First-principles data

Task: estimate the ωB97M-V//r2SCAN+rVV10 result for the reaction O-[C3H9Si]* + SiH(NMe2)3 → O-SiH(NMe2)2* + [C3H9Si]NMe2 (SiH(NMe2)3 = tris(dimethylamino)silane) at a full inhibitor layer of (dimethylamino)trimethylsilane (bound by SiMe3(NMe2) + H* → SiC3H9* + C2H7N; 2.8 per nm²) on a-SiO2 with an OH site density of 4.1 sites/nm² (1.45 nm² cell) (remark: not checked against measurements; one patch of a glass that a learned potential made; the slab has a lower form).
Answer: transition-state energy (relative to the separated reactants) 1.85 eV, activation barrier (from the adsorbed state) 2.58 eV, reaction energy (from the separated reactants to the adsorbed products) 1.25 eV and reaction energy (from the separated reactants to the separated products) -0.06 eV